DFT results

## ordered SrHf0.5Zr0.5O3 [I4/m, #87]
revPBE results
remark: doubtful: the cell and its end members may not have kept one structure
mixing energy relative to SrZrO3 and SrHfO3 in the I4/mcm structure: -0.043 meV atom⁻¹